Calculated properties

- aqueous [Sc(NH2O)(H2O)5]²⁺, distorted pentagonal bipyramidal, singlet, ligand bound by 1 O on N and 1 amine N; ligand, in any protonation state: hydroxylamine: B3LYP-D4/C-PCM with no outer waters bond length from Sc to the ligand's O on N 1.984 Å, bond length from Sc to the ligand's amine N 2.177 Å, shortest bond length from Sc to water 2.179 Å, longest bond length from Sc to water 2.262 Å